DFT results

With CCSD(T)//ωB97X-D3(BJ), we obtain for gaseous GeF(NH2)2 (name: diamidofluorogermanium) (remark: not checked against measurements) an ionization energy without geometry relaxation of 8.52 eV, an AIE of 7.05 eV, an EA_v of 1.45 eV, an adiabatic electron affinity EA_ad of 2.18 eV and a negative-ion vertical detachment energy of 3.10 eV.

Calculations on gaseous GeHFCl2 (name: dichlorofluorogermane) with PBE0-D3(BJ)//ωB97X-D3(BJ) yield an ionization energy without geometry relaxation of 11.83 eV.

Calculations on gaseous TiCp (name: (cyclopentadienyl)titanium) with B2GP-PLYP-D3(BJ)//ωB97X-D3(BJ) (remark: not checked against measurements; a ground state's spin is unsure) yield an ionization energy without geometry relaxation of 5.58 eV, an AIE of 5.52 eV, an EA_v of 0.33 eV, an adiabatic electron affinity EA_ad of 0.44 eV and a negative-ion vertical detachment energy of 0.45 eV.

Calculations on gaseous TiO(OH)2 (name: dihydroxooxotitanium) with PBE0-D3(BJ)//ωB97X-D3(BJ) (remark: not checked against measurements) yield an ionization energy without geometry relaxation of 11.36 eV, an AIE of 10.02 eV, an EA_v of 0.94 eV, an adiabatic electron affinity EA_ad of 1.20 eV and a negative-ion vertical detachment energy of 1.49 eV.